First-principles data

reactant complex of the gas-phase silylation Mo(N(CH3)2)4 + SiH2Cl2 → Mo(N(CH3)2)3(SiHCl2) + HN(CH3)2, spin-zero state; ωB97X-D3(BJ); Mo-N distance (bond that the reaction breaks) 2.13 Å; Mo-N Mayer bond order (bond that the reaction breaks) 0.53; H-Si distance (bond that the reaction breaks) 1.48 Å; H-Si Mayer bond order (bond that the reaction breaks) 0.93; Mo-Si distance (bond that the reaction forms) 3.20 Å; Mo-Si Mayer bond order (bond that the reaction forms) 0.06
the product complex of the gas-phase ligand exchange Mo(N(CH3)2)4 + Al(CH3)3 → Mo(N(CH3)2)3(CH3) + Al(N(CH3)2)(CH3)2, singlet; ωB97X-V (remark: spin-contaminated); Mo-N distance (bond that the reaction breaks) 2.47 Å; Mo-N Mayer bond order (bond that the reaction breaks) 0.28; Al-C distance (bond that the reaction breaks) 4.13 Å; Al-C Mayer bond order (bond that the reaction breaks) 0.00; Mo-C distance (bond that the reaction forms) 2.13 Å; Mo-C Mayer bond order (bond that the reaction forms) 1.18
the gas-phase protolysis Mo(N(CH3)2)4 + (CH3)2NNH2 → Mo(CH3N(CH3)NH)(N(CH3)2)3 + HN(CH3)2; ωB97X-D3(BJ); Mo-N distance (reacting bond in the first reactant) 1.93 Å; Mo-N Mayer bond order (reacting bond in the first reactant) 0.96; Hirshfeld charge on the Mo in the first reactant 0.64 e; H-N distance (reacting bond in the second reactant) 1.01 Å; H-N Mayer bond order (reacting bond in the second reactant) 0.99